Computed values

Formula  Symmetry  Functional  Result
V$_2$WC$_2$  Cmcm, #63  r2SCAN  net magnetic moment 0.00 μB/atom
CsZnAlP$_2$  I$\bar{4}$m2, #119  r2SCAN  calculated band gap 1.12 eV
SrFeInO$_4$  R3m, #160  r²SCAN+U  volume 14.7 Å³/atom
Mn$_7$O$_8$  C2/m, #12  r²SCAN+U  formation energy -1.95 eV/atom
ZrSeS  P3m1, #156  G0W0 with the Wannier-Mott model (from r²SCAN)  energy of the lowest direct exciton by G0W0 and the Bethe-Salpeter equation 2.21 eV
lithium cyanate (LiOCN)  R3m, #160  HSE06  calculated least direct gap 6.52 eV
TlInSb$_2$O$_8$  C2, #5  r²SCAN+rVV10  density 7.65 g/cm³; cohesive energy 4.27 eV/atom
Ti3Se2S2Cl4  P2/m  HSEsol  net magnetic moment 0.00 μB/atom